First-principles data

Crystal; Space group; System; Method; Result
ZnBa2N2; #139; -; r2SCAN meta-GGA; "mass density 5.43 g cm⁻³; energy relative to the most stable decomposition products -51 meV atom⁻¹; cohesive energy per atom 3.63 eV/atom"
alpha-W2La2O9; -; Na interstitial; the study of a defect (r2SCAN, against HSE06's band edges, with one trapped carrier's self-interaction removed); "defect formation energy E_f (EF at midgap, most favorable chemical potentials) -0.09 eV; interstitial E_f at EF = Eg/2 (elemental chemical potential) -1.77 eV"